compound, space group, case, functional, remark, WF [eV]
(110) tetragonal Ta8Nb surface, "I4/mmm, tetragonal", slab thickness = 13.9 Å, DFT (PBEsol), -, 4.81
(11-20) trigonal Pb2SnSSe2 surface, "P-3m1, trigonal", slab thickness = 6.3 Å, r2SCAN meta-GGA, -, 4.01
(001) orthorhombic WIr3 surface, "Pmmn, orthorhombic", slab thickness = 9.6 Å, DFT (PBEsol), -, 5.37
(010) monoclinic Cu5Sb surface, "C2/m, monoclinic", slab thickness = 3.7 Å, r2SCAN+SOC, -, 4.27
RuIr5Ga4, P4/mmm, "(110) surface, 8.0 Å film", r2SCAN meta-GGA, -, 4.97
(10-10) hexagonal YbZnSn surface, "P63mc, hexagonal", slab thickness = 11.9 Å, optPBE-vdW, -, 4.48
LaCu2, -, "thin (110)-oriented layer, around 13 Å in thickness", DFT (PBEsol), -, 3.22
(010) orthorhombic TiW2NbO8 surface, "Cmm2, orthorhombic", slab thickness = 10.3 Å, r2SCAN+SOC, -, 4.07
Nb5Se4, I4/m, "(101) surface, 9.7 Å film", HSEsol, -, 3.85
(001) tetragonal V3Cr2 surface, "I4/mmm, tetragonal", slab thickness = 7.3 Å, r2SCAN meta-GGA, -, 3.96
Hf3Si2, -, "thin (101)-oriented layer, ~8 Å thick, outermost Hf replaced by Ta", HSE06 hybrid DFT, -, 4.02
(110) cubic MnCoPtAl surface, "F-43m, cubic", slab thickness = 4.2 Å, DFT (PBEsol), -, 4.70
(11-20) trigonal WCoNi2Si5 surface, "P3m1, trigonal", slab thickness = 7.5 Å, r2SCAN meta-GGA, -, 4.85
(001) tetragonal ScNbGe surface, "P4/nmm, tetragonal", slab thickness = 7.4 Å, r2SCAN meta-GGA, -, 2.48
(101) tetragonal Hf5NbFe4 surface, "P4/mmm, tetragonal", slab thickness = 6.1 Å, DFT (PBEsol), -, 4.05
Ta2W5, R-3m, "(0001) surface, 12.9 Å film", rMS-RPBEl, -, 4.03
CaLa2Te3, -, "(10-10) film, about 12 Å thick ({211} on the underlying cubic axes), with Lu for the outermost La", HSE06 hybrid DFT, -, 3.69
Sc2Co3Al, -, "thin (10-10)-oriented layer, around 9 Å in thickness, indices relative to the ordered structure's axes, outermost Co exchanged for Ir", GAM, doubtful, 3.64
(001) tetragonal ScHf4N4 surface, "I4/m, tetragonal", slab thickness = 6.7 Å, r2SCAN meta-GGA, -, 2.38
(10-10) hexagonal HfCu2Al surface, "P63/mmc, hexagonal", slab thickness = 10.8 Å, HSE06 hybrid DFT, -, 3.74
Y5NiAu4, P4/mmm, "(101) surface, 10.3 Å film", HISS, -, 3.59
Au7In6Sb2, P-3m1, "(0001) surface, 18.7 Å film", DFT (PBEsol), doubtful, 4.02
(110) orthorhombic La2CoPtGe4 surface, "Amm2, orthorhombic", slab thickness = 6.1 Å, HSE06 hybrid DFT, -, 3.93
(10-10) hexagonal AuZn5 surface, "P-62m, hexagonal", slab thickness = 12.4 Å, vdW-DF2, -, 4.23
ZrMo2Se4Te2, -, "neutral molybdenum vacancy (next to 5 Se and 1 Te) in a sheet, 27-atom supercell", DFT-LDA, doubtful, 5.08
(100) tetragonal HfZrAg surface, "I4mm, tetragonal", slab thickness = 8.0 Å, r2SCAN meta-GGA, -, 3.36
(11-20) rhombohedral AuSb surface, "R-3m, rhombohedral", slab thickness = 6.1 Å, r2SCAN meta-GGA, -, 4.69
(100) triclinic Pd8SnAs2 surface, "P-1, triclinic", slab thickness = 8.9 Å, BEEF-vdW, -, 4.98
(100) tetragonal Sc3SnO surface, "P4/mbm, tetragonal", slab thickness = 12.3 Å, BEEF-vdW, -, 2.97
SrAu2Sn2, P4/nmm, "(100) surface, 7.0 Å film", rMS-RPBEl, -, 3.69
(001) orthorhombic Fe5Co6Si surface, "Immm, orthorhombic", slab thickness = 17.7 Å, HSE12s, -, 4.89
Pd2Au, C2/c, "(001) surface, 4.6 Å film", DFT-LDA, -, 5.83